Simulation summary

crystal	symmetry	system	method	remark	result
in-layer Mo interstitial defect in free-standing ML 2H-MoSe₂	-	-	r2SCAN+rVV10	the same atoms are lower as another defect; such values missed their lab check	(+1/0) defect level above the top of the valence band 0.44 eV; (+1/0) defect level below the bottom of the conduction band 1.13 eV; position of the +1/0 defect transition level relative to E_vac -5.14 eV; (0/−1) defect level above the top of the valence band 1.51 eV; (0/−1) defect level below the bottom of the conduction band 0.06 eV; position of the 0/-1 defect transition level relative to E_vac -4.07 eV
aqueous conversion of [Hf(HO2)(OH)(H2O)5]²⁺ (distorted dodecahedral, singlet, ligand bound by 1 O and 1 OH, protonated at coordinated O) to [Hf(HO2)(OH)(H2O)4]²⁺ (pentagonal bipyramidal, singlet, ligand bound by 1 O and 1 OH, protonated at coordinated O)	-	balanced by liquid water; ligand, in any protonation state: peroxide	r2SCAN-D4/SMD//B3LYP-D4 with no outer waters	not checked against measurements	standard ΔG at 25 °C 4.1 kJ/mol
bare Au(111)	-	ordered monolayer of the phosphonic acid C6H7O3P (R-PO(OH)2 → RPO3H* + ½ H2, R = phenyl), 3.92 molecules per nm², 2 per cell	rev-vdW-DF2	this kind of calculation missed its lab check; such changes were mostly too negative; without the herringbone reconstruction	ΔWF upon coating -1.19 eV
gas-phase abstraction Ni(tmeda)Cl2 + H → Ni(CH3N(CH3)CH2CHN(CH3)CH3)Cl2 + H2	-	tmeda: tetramethylethylenediamine	r2SCAN-D4//ωB97X-D3(BJ)	the same calculation in ωB97M-V missed its lab check on transition metals' reaction enthalpies; spin-contaminated	ΔH_rxn at 298 K -101.1 kJ/mol
amorphous InGaZnO_x (In/Ga/Zn molar ratio 2/1/1)	-	O atom (bonded to 2 In and 2 Ga; 2.81 Å from the defect) at an O vacancy holding one H (charge +1; as H on metal; the missing O was bonded to 2 Ga and 1 Zn; nearest metals Ga at 1.8 Å, Zn at 1.9 Å, Ga at 2.6 Å, Ga at 2.7 Å and Ga at 3.7 Å)	LAK on r2SCAN geometries	such values missed their lab check; a learned potential made the glass	oxygen-17 quadrupolar coupling C_Q -2.58 MHz
gaseous GeMeEt	-	name: ethyl(methyl)germanium	B2GP-PLYP-D3(BJ)//ωB97X-D3(BJ)	not checked against measurements	first vertical ionization energy 8.09 eV; adiabatic IE 7.66 eV; vertical first electron affinity 0.43 eV; adiabatic electron affinity 0.55 eV; vertical detachment energy (VDE) of the anion 0.58 eV
the gas-phase dissociation TeF6 → TeF5 + F	-	-	r2SCAN-D4//ωB97X-D3(BJ)	not checked against measurements	D_0 4.16 eV
breakdown of CH₂C already adsorbed on Al-terminated Al₃Ta(110) into CH₂* and adsorbed C	-	-	r2SCAN+rVV10//rev-vdW-DF2	the same calculation in rev-vdW-DF2 missed its lab check	activation energy from the adsorbed reactant 1.89 eV
gas-phase dissociative ionization e⁻ + BCl2(dmp) → BCl(dmp)⁺ + Cl + 2 e⁻	-	dmp: 3-dimethylaminopropyl	B2GP-PLYP-D3(BJ)//ωB97X-D3(BJ)	not checked against measurements	0 K thermochemical threshold energy 9.55 eV
amorphous InGaZnO_x (In/Ga/Zn molar ratio 10/1/1)	-	O atom (bonded to 2 In and 1 Ga; 1.62 Å from the defect) at interstitial H (charge +1; as a hydroxyl; nearest metals Zn at 2.4 Å, In at 2.6 Å, Ga at 2.6 Å, In at 2.7 Å and In at 2.8 Å)	r²SCAN	such values missed their lab check; a learned potential made the glass	oxygen-17 quadrupolar coupling C_Q 3.67 MHz; quadrupolar asymmetry parameter η_Q 0.54
H-saturated Si(100)-2×1 (two H per dimer, one on each Si)	-	gain peak (mostly the symmetric C-H stretch of CH2 bonded to C and N) in the infrared difference spectrum (after less before, reacting groups only, field normal to the surface, 20 cm-1 line width) of the step Si-H* + Hf(NEtMe)4 → Si-Hf(NEtMe)3* + HNEtMe, cell area 1.2 nm²	r2SCAN+rVV10	not checked against measurements; this method's intensities are noisy on Si and Ge, and weak ones by twofold or more; the product may have lower forms	gain in integrated IR intensity per cell, taken as that of one line of matching height 5.8 km/mol
elementary step BI₃* → BI₂* + I* on B-covered Mo(110) with 23.2 preadsorbed B atoms per nm²	-	surface cell area 1.12 nm²	harmonic transition-state theory on r2SCAN+rVV10//rev-vdW-DF2	the same calculation in rev-vdW-DF2 missed its lab check on clean surfaces' barriers; an adsorbed state may be short-lived	log10(k_f/s⁻¹) at 200 °C 11.5; log10(k_f/s⁻¹) at 300 °C 11.7; log10(k_f/s⁻¹) at 400 °C 11.8
a-InGaZnO₄ (low density, 5.53 g/cc)	-	In atom (with a share of the trapped electrons; neighbours O at 2.08, 2.09 and 2.18 Å; nearest metal Ga at 2.60 Å; 2.91 Å from the defect) at interstitial H (charge -1; as a hydroxyl; nearest metals Zn at 2.3 Å, In at 2.6 Å, Zn at 2.9 Å, In at 2.9 Å and Ga at 2.9 Å)	LAK on r2SCAN geometries	such values missed their lab check, which had only other elements; a learned potential made the glass; metals trap two of the electrons, and in HSE06 such forms are almost never as stable as charge +1	C_Q(¹¹⁵In) -422 MHz; quadrupolar asymmetry parameter η_Q 0.34
diamond-cubic Ge	Fd-3m	vacancy of Ge, net spin 0 μB at charge 0 and 1 μB at charge -1	HSE06	the spin is unsure; such values missed their lab check	ΔE_rel at q = 0, initial geometry q = -1 0.04 eV; Huang–Rhys factor in charge state 0, starting from the geometry of charge state -1 4.8; accepting-mode phonon energy ħΩ for charge state 0, along the 0/-1 configuration coordinate 8 meV; ΔE_rel at q = -1, initial geometry q = 0 0.03 eV; Huang–Rhys factor in charge state -1, starting from the geometry of charge state 0 3.4; accepting-mode phonon energy ħΩ for charge state -1, along the 0/-1 configuration coordinate 9 meV
a-InZnO (In:Zn = 5:1)	-	In atom (bonded to 5 O at 1.99 to 2.32 Å), pristine structure from quench run 1	LAK on r2SCAN geometries	such values missed their lab check, which had only other elements; a learned potential made the glass; the sign means little, as η is near 1	C_Q(¹¹⁵In) 132 MHz
Rh(CO)₂(NO)(g) dissociating to Rh(CO)₂(g) and NO(g)	-	-	B2GP-PLYP-D3(BJ)//ωB97X-D3(BJ)	not checked against measurements	D_0 2.20 eV
aqueous cleavage of the P-O bond of [PH(O)2-OPH(O)2]²⁻ by water	-	3 additional explicit water molecules, pure water, direct pathway without an adduct, not the lowest path found	PBE0-D3(BJ)/SMD//B3LYP-D4	this method missed its lab check; continuum solvation is poor at so high a charge	activation free energy at 25 °C (largest rise from the reactants or any earlier minimum) 131.7 kJ/mol
the reaction Ru(tmm)(CO)3* → Ru(CO)3* + tmm* on Ru(0001) precovered with 3.1 tmm per nm²	-	1.59 nm² cell, tmm: trimethylenemethane	r2SCAN+rVV10//rev-vdW-DF2	the same calculation in rev-vdW-DF2 missed its lab check on clean surfaces' barriers; only an estimate, as no saddle converged; it binds differently on the clean surface; the clean surface's value is doubtful	change in transition-state energy from the clean surface, with both energies relative to the gas 4.76 eV
cuprous oxide	Pn3̄m, No. 224	Cl_O defect, charge +1, atom: Cu with 1 O at 1.83 Å and 1 Cl at 2.13 Å, 2.1 Å from the defect	r²SCAN	-	net Bader charge on Cu in the ground state 0.50 e; shift in the QTAIM atomic charge of Cu from its value in the defect-free crystal -0.05 e
amorphous Si₃N₄ with 4.3 NH₂ and 4.3 NH per 100 Å² of surface	-	reaction N-H* + HfCpCl3 → N-Hf(C5H5)Cl2* + HCl (HfCpCl3 = trichloro(cyclopentadienyl)hafnium) at a full inhibitor layer of acetic acid (bound by AcOH + NH2* → C2H3O2* + NH3; 4.3 per nm²), 1.16 nm² supercell	r2SCAN+rVV10	not checked against measurements; its edge-sharing tetrahedra may be unusually reactive; one patch of a glass that a learned potential made; the slab has a lower form	transition-state energy relative to the separated reactants 0.78 eV; activation barrier relative to the adsorbed state 1.79 eV; ΔE_TS = E_TS(with inhibitor) − E_TS(without inhibitor), best site on each surface 1.43 eV; reaction energy to the fully separated products, referenced to the separated reactants 0.40 eV
SiH4 adsorbed on Si-terminated Mo5Si3(110)	-	-	rev-vdW-DF2	some starts fell apart, so it may be short-lived	shortest Si–Mo bond length between adsorbate and surface 2.57 angstrom; shortest H–Mo bond length between adsorbate and surface 1.80 angstrom; maximum Si–H bond distance in the adsorbate 1.70 angstrom
Al(Me-amd)I adsorbed on Al/Ir-terminated IrAl(110)	-	Me-amd: N,N'-dimethylacetamidinate	r2SCAN+rVV10//rev-vdW-DF2	the same calculation in rev-vdW-DF2 missed its lab check; some starts fell apart, so it may be short-lived	formation energy with Al(s), CH₄(g), NH₃(g), HI(g) and H₂(g) as reference species -0.02 eV
extra copper atom in amorphous SiO₂ with an OH content of one group per six Si atoms	-	q = -1 e, Fermi level in mid-gap, arithmetic mean over the global-minimum sites of the cells	PBEsol on r2SCAN geometries	not checked against measurements; the glass is a bond-switching model	solution energy relative to bulk Cu 3.44 eV; solution energy relative to a free Cu atom -0.64 eV
rutile tin dioxide	-	N_O–V_O pair, minimum-energy configuration at every charge state	HSE06	the supercell may bias an open shell's anisotropy; not checked against measurements	ε(+2/+1) − E_VBM at ΔV/V = -1.5% (hydrostatic) 1.375 eV; ε(+2/+1) − E_VBM at ΔV/V = +1.5% (hydrostatic) 1.409 eV; CTL (+2/+1) referenced to the valence band edge, -2% in-plane biaxial strain on (001) 1.417 eV; CTL (+2/+1) referenced to the valence band edge, +2% in-plane biaxial strain on (001) 1.367 eV; defect level E(+2/+1) − E_v, uniaxially stressed along [100] to -1% strain 1.397 eV; defect level E(+2/+1) − E_v, uniaxially stressed along [100] to +1% strain 1.392 eV
surface reaction CH₃NCH₂O(ads) + O(ads) → CH₃NCHO(ads) + OH(ads) on Cu(111)	-	-	RPBE//rev-vdW-DF2	-	activation energy relative to the separately adsorbed reactants 0.71 eV
reaction of [Ga(H₂O)₆]³⁺ with C₃H₃N₂⁻ in water to give [Ga(C₃H₄N₂)(OH)(H₂O)₄]²⁺ and H₂O	-	ligand, in any protonation state: imidazole	ωB97M-V/SMD//B3LYP-D4 with 12 explicit outer waters plus a DLPNO-CCSD(T) correction found without them	the same calculation in ωB97M-V/SMD missed its lab check; the method's mean absolute error on like measurements is 2.3 log units	log10 of the association constant at 25 °C 18.7
P42/nmc tetragonal Hf₀.₅Zr₀.₅O₂ containing 6.25% silicon on the metal sites	-	coherent with the (001) plane of the polar phase at -3% biaxial strain, in its own most stable orientation, one SQS supercell (Hf₁₅Zr₁₅Si₂O₆₄)	r2SCAN+rVV10	this method missed its lab check; the tetragonal cell is distorted, and is tetragonal only on average	mean strain-clamped static permittivity, electronic plus ionic 26.8; static relative permittivity perpendicular to the film (constant strain, fourfold axis normal to the film) 19.2; lowest principal static κ at fixed strain 19.1; intermediate principal low-frequency dielectric constant at constant strain, ionic plus electronic 27.6; highest principal static k value at fixed strain 33.7
amorphous In-Ga-Zn oxide (In:Ga:Zn = 4:1:1)	-	O atom (bonded to 2 In and 1 Ga; to 2 In and 2 Ga without the defect; 3.30 Å from the defect) at an O vacancy holding one H (charge +1; as H on metal; the missing O was bonded to 2 In and 1 Ga; nearest metals In at 2.0 Å, In at 2.2 Å, Ga at 2.9 Å, In at 3.3 Å and In at 3.9 Å)	HSE06 on r2SCAN geometries	such values missed their lab check; a learned potential made the glass; includes a lasting rearrangement of the glass	oxygen-17 quadrupolar coupling C_Q 5.12 MHz
SiO₂(101) (α-cristobalite, single SiOH: 4.9 nm⁻²)	-	C atom (in a molecule with no bond to the surface; bonded to H and 2 C; one of 2 alike) of intact adsorbed pyrrole, 0.61 nm⁻² coverage	r2SCAN ΔSCF on r2SCAN+rVV10 geometries	not checked against measurements	core-level C 1s binding-energy shift (relative to C bonded to H and 2 C in gaseous pyrrole) 0.00 eV; initial-state part of the C 1s shift (relative to C bonded to H and 2 C in gaseous pyrrole) 0.70 eV; final-state (screening) part of the C 1s shift (relative to C bonded to H and 2 C in gaseous pyrrole) -0.70 eV
PF/NiSi(111) with mixed Ni/Si termination	-	-	r2SCAN+rVV10//rev-vdW-DF2	the same calculation in rev-vdW-DF2 missed its lab check	ΔE_form with HF, PH₃ and H₂ gases as the energy reference -1.37 eV
the gas-phase reaction [Ga(SMe)3]2 → 2 Ga(SMe)3	-	-	r2SCAN-D4//PBE0-D3(BJ)	not checked against measurements	heat of dissociation at 298 K 116.9 kJ/mol
C₂H₆ adsorbed on the fluorinated m-HfO₂(1̄11) surface with a surface F density of 18.3 nm⁻²	-	molecular adsorption, coverage 0.76 nm⁻²	rev-vdW-DF2//r2SCAN+rVV10	not checked against measurements; the surface is metastable, as it has a lower form	adsorption energy E_ads (negative = exothermic) -0.19 eV